## Ba2Sr2SbBiO (space group I4mm), 1:1 superlattice
vdW-DF-cx results
direction-averaged hole mass m_h (harmonic mean): 0.240 m_0

## β-RbCuC2
DFT (PBEsol) results
remark: doubtful
direction-averaged hole mass m_h (harmonic mean): 0.976 m_0